Calculated properties

Calculations on the lithium radium lead selenide Li2RaPbSe4 (I-42m, tetragonal) with MS0 yield a cell volume per atom of 28.8 Å^3/atom.
With MACE-MPA-0 (machine-learned potential), we obtain for HfRu5Si4 (P4/mmm) a lowest optical phonon frequency at Γ (imaginary shown as negative) of 51.31 1/cm.
With PBEsol+D3, we obtain for silane (C2/c, monoclinic) (at 6 GPa) (remark: doubtful: it relaxed to a cell whose proportions differ from the given one's by over 8%) a calculated band gap of 3.03 eV.
Calculations on PbGe2Br6 (C2/m) with r2SCAN+rVV10 yield a unit-cell edge length a of 17.25 Å, a lattice parameter b of 4.109 Å, a unit-cell parameter c of 8.087 Å, a mass density of 4.891 g/cm3, an average nearest-neighbor distance ⟨dNN⟩ of 2.824 Å and a β angle of the conventional unit cell of 99.84 °.
With BEEF-vdW, we obtain for OsIn3 intermetallic (P4_2/mnm, tetragonal) a heat of formation of 0.07 eV atom⁻¹.
Calculations on Hf3TiRu2 intermetallic (Amm2, orthorhombic) with DFT-PBEsol yield a cell volume per atom of 17.3 Å^3/atom.
Calculations on Pb2NiF6 (P-3m1) with WC (remark: doubtful) yield a hole effective mass (harmonic mean over directions) of 7.697 m_e.
Calculations on PdAu2Zn5 intermetallic (I4/mmm, tetragonal) (at 12 GPa) with optB86b-vdW yield an average DOS within approximately ±0.2 eV of the Fermi level of 0.209 states/eV per atom.
Calculations on Co3Ni3Sn2 intermetallic (Pm, monoclinic) with DFT-PBEsol yield a Ni-site bond length averaged over the 12 nearest neighbours of 2.600 Å.
Calculations on the indium gallium aluminum phosphide In2Ga4AlP7 (R3m, rhombohedral) with DFT-HSE06 yield a calculated band gap of 2.06 eV.
Calculations on the barium zirconium tantalum oxide Ba2ZrTaO6 (Fm-3m, cubic) with DFT-HSE06 yield a ν_VRH of 0.276, a longitudinal acoustic velocity (polycrystalline average) of 6.353 km/s, a polycrystalline shear wave velocity of 3.532 km/s and a θD^el of 484.0 K.
Calculations on PdCaPO6 (P312, trigonal) with DFT (LDA) (remark: doubtful: the average over energy may be far from the value at the Fermi level itself, and can even change the other way) yield an average DOS within approximately ±0.2 eV of the Fermi level of 0.685 states/eV per atom.
With DFT (LDA), we obtain for the strontium calcium oxide SrCaO2 (R-3m, rhombohedral) (-1% biaxial strain in the (0001) plane) a calculated band gap of 3.28 eV.
With vdW-DF2, we obtain for HfZr3N4 (C2/m) a calculated band gap of 0.00 eV.
Calculations on the uranium tungsten boride UWB4 (Cmmm, orthorhombic) with BLYP (remark: doubtful) yield a magnetic moment per atom of 0.15 Bohr magnetons per atom.
Calculations on ruthenium tetroxide (C2/c, monoclinic) (+2% biaxial strain in the (001) plane) with GW (G0W0@PBEsol) yield a calculated smallest direct gap of 4.929 eV.